Computed values

[transition-state theory on r2SCAN+rVV10 (no better than guessing on published processes)] clean TiN(100) vs. a-SiO2 with 4.1 OH/nm², initial uptake of MoOCl4 after the inhibitor (dimethylamino)trimethylsilane (100 Pa; a full layer wherever it stays), at 10 Pa precursor (remark: this method missed its lab check on sticking probabilities; first steps on ideal surfaces, not a film's selectivity; one patch of a glass that a learned potential made; the slab has a lower form; this approach missed its lab check on selectivity): log10(rate on TiN(100) / rate on SiO2) at 250 °C = 18.9